DFT results

| Formula | Space group | Case | Functional | Result |
|---|---|---|---|---|
| Y4Se3S | Pm-3m | neutral sulfur-on-selenium antisite defect (S_Se), 32-atom supercell | PBEsol | DOS within ~0.4 eV of EF 0.484 states/eV per atom |
| Sc2RhGa8 | Cmmm | - | PBEsol | DOS within ~0.4 eV of EF 0.330 states/eV per atom |
| La2Ni3GaGe4 | P-4m2 | - | HSE06 | DOS within ~0.4 eV of EF 0.321 states/eV per atom |
| ZrTa4C3 | P63/mmc | Ge substituting for C (site 1 of 2), 16.7% Ge | PBEsol | DOS within ~0.4 eV of EF 0.596 states/eV per atom |
| full-Heusler MnCo2Al | - | iridium at the cobalt position (Ir_Co), 1-in-16 replacement | vdW-DF-C09 | DOS within ~0.4 eV of EF 0.684 states/eV per atom; degree of spin polarisation around EF 70.10 %; total spin moment ms of the cell 32.22 Bohr magnetons; largest local magnetic moment (spin contribution) 2.535 Bohr magnetons |
| theta-TaN | P-6m2 | Na substituting for Ta, 1 in 18 | HSE06 | DOS within ~0.4 eV of EF 0.149 states/eV per atom |
| YAlC | Cmcm | - | HSE06 | DOS within ~0.4 eV of EF 0.099 states/eV per atom |
| A15 Ti3Ir | Pm-3n | Re substituting for Ir, 1 in 8 | r2SCAN+D3(BJ)+SOC | DOS within ~0.4 eV of EF 1.220 states/eV per atom |
| Nb4Pd3Pt9 | Cm | - | r²SCAN | DOS within ~0.4 eV of EF 0.541 states/eV per atom; NbPt3–NbPd3 mixing energy (Pmmn endmembers as reference) -17.80 meV/atom |
| Ti3HfCN3 | Pm-3m | - | r2SCAN+SOC | DOS within ~0.4 eV of EF 0.372 states/eV per atom |
| Zr4InBi | Cmmm | - | PBEsol | DOS within ~0.4 eV of EF 0.937 states/eV per atom |
| Hf6ZrC3N4 | C2/m | - | HSE06 | DOS within ~0.4 eV of EF 0.166 states/eV per atom |
| Ba9In4N | P-1 | zinc at the indium position (Zn_In), 1-in-8 replacement | HISS | DOS within ~0.4 eV of EF 0.820 states/eV per atom |
| BaSrMg2Si2 | P4mm | neutral strontium-on-magnesium antisite defect (Sr_Mg), 24-atom supercell | r²SCAN | DOS within ~0.4 eV of EF 0.118 states/eV per atom |
| La2Rh3ZnP4 | P-4m2 | magnesium at the zinc position (Mg_Zn), 1-in-4 replacement | r2SCAN+SOC | DOS within ~0.4 eV of EF 0.358 states/eV per atom |
| Co3AuSb12 | R-3 | neutral vacancy on the antimony sublattice (V_Sb) (next to 1 Au, 1 Co and 2 Sb), 32-atom supercell | r2SCAN+rVV10 | DOS within ~0.4 eV of EF 0.351 states/eV per atom |